r2SCAN gives the (001) facet of monoclinic BiO3Sc (P2_1/c) (d_slab = 3.8 Å) an electron affinity of 1.82 eV.
vdW-DF-cx predicts that the (0001) facet of hexagonal H3O3Y (P6_3/m) (d_slab = 7.0 Å) has an electron affinity of 1.14 eV.
PBEsol+D3(BJ) gives the (100) surface of alpha-cristobalite GeO2 (P41212) (7.5 Å film) an electron affinity of 4.48 eV.
HSE06 predicts that the (10-11) surface of Ca3N2 (P-3m1) (14.8 Å film) has an electron affinity of 1.24 eV.
LDA gives the (101) facet of tetragonal NbO6Ta2 (P4_2/mnm) (d_slab = 8.6 Å) an electron affinity of 4.99 eV.
r²SCAN+D3(BJ)-ATM gives the (100) facet of tetragonal AcBLi2S4 (I-42m) (d_slab = 12.6 Å) an electron affinity of 3.86 eV.
PBEsol gives a (100)-oriented film of ClNiO3Sr2 (≈8 Å thick, Ni → Mn substitution at the outermost Ni sites) an electron affinity of 3.75 eV.
PBEsol predicts that the (100) surface of Sr2TiPtO6 (I4/m) (5.5 Å film) has an electron affinity of 4.23 eV.
HSE06 predicts that the (110) facet of tetragonal In2N4ScY (P4mm) (d_slab = 4.7 Å) has an electron affinity of 2.67 eV.
PBEsol+D3 predicts that the (100) facet of orthorhombic ordered AlP0.4As0.2Sb0.4 (Imm2) (d_slab = 8.2 Å) has an electron affinity of 4.07 eV.
HISS predicts that a (001) film of RbNaCdO2 (about 7 Å thick (on the ordered crystal's own axes), with Cs for the outermost Rb) has an electron affinity of 1.41 eV.
AM05 gives the (0001) facet of trigonal F3Y (P-3c1) (d_slab = 3.5 Å) an electron affinity of 1.62 eV.
HSE06 gives the (11-20) facet of rhombohedral CrInO2 (R-3m) (d_slab = 6.0 Å) an electron affinity of 3.72 eV.
HSE06 gives the (010) facet of monoclinic AuSe3SrY (P2_1/m) (d_slab = 4.1 Å) an electron affinity of 3.35 eV.
PBEsol+D3(BJ) predicts that the (010) surface of B4PAs2Sb (Cm) (6.8 Å film) has an electron affinity of 4.86 eV.
r2SCAN predicts that the (010) surface of Ba2PtAs2 (C2/m) (4.3 Å film) has an electron affinity of 2.03 eV.
r2SCAN gives the (10-11) facet of trigonal BaMg2O8P2 (P-3) (d_slab = 4.0 Å) an electron affinity of 1.76 eV.
PBEsol gives the (11-20) surface of Ga2Al2P3As (P3m1) (9.7 Å film) an electron affinity of 4.02 eV.
LDA predicts that the (010) facet of orthorhombic CKNS (Pbcm) (d_slab = 16.4 Å) has an electron affinity of 2.17 eV.
HSE06 gives the (001) surface of VTaO4 (P21/c) (5.0 Å film) an electron affinity of 3.57 eV.
LDA gives the (100) facet of orthorhombic CaFHO (Pmn2_1) (d_slab = 8.8 Å) an electron affinity of 1.77 eV.
r2SCAN predicts that the (11-20) facet of rhombohedral InScSe2 (R-3m) (d_slab = 5.8 Å) has an electron affinity of 3.85 eV.
LDA gives a sheet of PbCdI4 (C2/m) (1 layer) an electron affinity of 4.19 eV.
HISS gives the (100) facet of monoclinic ordered Cd0.4Zn0.6S (C2) (d_slab = 17.6 Å) an electron affinity of 4.08 eV.
LDA predicts that the (100) facet of tetragonal MgO4Se (I-4) (d_slab = 13.5 Å) has an electron affinity of 5.25 eV.
PBEsol gives a two-dimensional structure of ordered HfS1.5Te0.5 an electron affinity of 5.10 eV.
PBEsol predicts that the (10-10) surface of NaGeSb (P63mc) (7.0 Å film) has an electron affinity of 3.44 eV.
r2SCAN predicts that the (101) facet of tetragonal Br4CoCu2 (I-42m) (d_slab = 14.8 Å) has an electron affinity of 4.61 eV.
HSEsol predicts that a sheet of SnS2 has an electron affinity of 5.02 eV.
TASK gives the (001) facet of orthorhombic ordered Cd0.5Hg0.5Te (Pnma) (d_slab = 12.0 Å) an electron affinity of 3.22 eV.
SCAN gives a bromine-on-iodine substitution (next to 2 Mg and 1 Sr) in a sheet of I6Mg2Sr (site fraction 1/18) an electron affinity of 2.69 eV.
LAK gives a neutral Se-on-Mo antisite (site 1 of 2) in a sheet of WMo2Se6 (27-atom cell) an electron affinity of 4.71 eV.